{"formula": "Co (0001), bare", "case": "HfCl4 adsorbed on a full inhibitor layer of butylphosphonic acid (bound by BuPO3H2 → PC4H10O3* + ½ H2; 5.4 per nm²), less one molecule per cell,, surface cell area 1.47 nm², p = 10 Pa", "xc": "transition-state theory on r²SCAN+rVV10", "remark": "not checked against measurements; with estimated vibrations", "log10(equilibrium coverage) of the molecularly adsorbed species at 250 °C, as a fraction of sites and with reactions neglected": -9.1}
{"formula": "amorphous Ta₂O₅ with 4.7×10¹⁴ OH/cm²", "case": "MoCl5 adsorbed on a full inhibitor layer of ethanol (bound by EtOH + OH* → C2H5O* + H2O; 4.7 per nm²), less one molecule per cell,, surface cell area 1.27 nm², p = 10 Pa", "xc": "transition-state theory on optB88-vdW//r²SCAN+rVV10", "remark": "not checked against measurements; it binds more strongly between the inhibitors; one patch of a glass that a learned potential made; rates may be too high at low temperature; the slab has a lower form; with estimated vibrations", "log10(equilibrium coverage) of the molecularly adsorbed species at 400 °C, as a fraction of sites and with reactions neglected": -3.6}
{"formula": "amorphous Al₂O₃ with 7.2×10¹⁴ OH/cm²", "case": "H2 adsorbed on a full inhibitor layer of butyl(dimethylamino)dimethylsilane (bound by SiMe2(nBu)(NMe2) + H* → SiC6H15* + C2H7N; 2.7 per nm²), surface cell area 1.11 nm², p = 10 Pa", "xc": "transition-state theory on rev-vdW-DF2//r²SCAN+rVV10", "remark": "r2SCAN+rVV10 missed its lab check on layers' densities and losses; one patch of a glass that a learned potential made; the slab has a lower form", "log10(equilibrium coverage) of the molecularly adsorbed species at 250 °C, as a fraction of sites and with reactions neglected": -9.5}
{"formula": "Si(100)-(2×1) with one Si–NH₂ and one Si–H per dimer and all Si–NH₂ sites along the same edge of the row", "case": "MoCl5 adsorbed, surface cell area 1.18 nm², p = 10 Pa", "xc": "transition-state theory on HSE06-D3(BJ)//r²SCAN+rVV10", "remark": "not checked against measurements; includes a rearrangement of the surface; the adsorbed molecule has a nearly broken bond", "log10(equilibrium coverage) of the molecularly adsorbed species at 250 °C, as a fraction of sites and with reactions neglected": 0.0}
{"formula": "bare Cu(111)", "case": "Si(NCO)4 adsorbed on a full inhibitor layer of butanethiol (bound by BuSH → C4H9S* + ½ H2; 6.1 per nm²), less one molecule per cell,, 1.48 nm² cell, gas at 10 Pa", "xc": "transition-state theory on rev-vdW-DF2//r²SCAN+rVV10", "remark": "not checked against measurements; with estimated vibrations", "log10(equilibrium coverage) of the molecularly adsorbed species at 250 °C, as a fraction of sites and with reactions neglected": -8.9}
{"formula": "bare Ru(0001)", "case": "bis(cyclopentadienyl)dimethylhafnium adsorbed on a full inhibitor layer of 3-hexyne (bound by hexyne → C6H9* + ½ H2; 3.2 per nm²), 1.57 nm² cell, gas at 10 Pa", "xc": "transition-state theory on optB88-vdW//r²SCAN+rVV10", "remark": "not checked against measurements; with estimated vibrations", "log10(equilibrium coverage) of the molecularly adsorbed species at 250 °C, as a fraction of sites and with reactions neglected": -6.9}
{"formula": "clean (100) surface of TiN", "case": "H2 adsorbed on a full inhibitor layer of benzotriazole (bound by benzotriazole → C6H4N3* + ½ H2; 5.0 per nm²), surface cell area 1.78 nm², p = 10 Pa", "xc": "transition-state theory on r²SCAN+rVV10", "remark": "this method missed its lab check on layers' densities and losses", "log10(equilibrium coverage) of the molecularly adsorbed species at 250 °C, as a fraction of sites and with reactions neglected": -8.9}
{"formula": "β-Si3N4(0001) with 6.0 OH and 6.0 NH per nm², carrying the product of O-H* + Mo(C6H6)2 → O-Mo(C6H6)(C6H6·H)*", "case": "H2 adsorbed, surface cell area 1.50 nm², p = 10 Pa", "xc": "transition-state theory on optB88-vdW//r²SCAN+rVV10", "remark": "not checked against measurements; the slab has a lower form", "log10(equilibrium coverage) of the molecularly adsorbed species at 250 °C, as a fraction of sites and with reactions neglected": -7.4}